First-principles data

## initially unpassivated ruthenium (101̄0) surface with fluorine adsorbed to an areal density of 6.5 atoms/nm², 0.92 nm² supercell
r2SCAN+rVV10 results
remark: from a provisional projection; its electronic state is in doubt; r2SCAN+rVV10's magnetism here may be an artefact
mean ICOHP per F–Ru bond, added F with 2 Ru neighbours: -2.28 eV
ICOBI-derived mean bond order of F–Ru bonds formed by added F having 2 Ru in the first coordination shell: 0.26